DFT results

1. bare Cu2O(111), surface Cu atom (bonded to O, and to N of the adsorbate; 0.6 Å below the adsorbate-free surface's top heavy atom) beside intact adsorbed aniline, coverage 0.81 per nm²: PBEsol ΔSCF on r²SCAN+rVV10 geometries (remark: its lab check passed, but had no case like this; another termination may be more stable; the surface is metastable, as it has a lower form; includes a rearrangement of the slab; less sure for a transition metal in a compound) Cu 2p3/2 core-level shift with respect to the substrate line 0.45 eV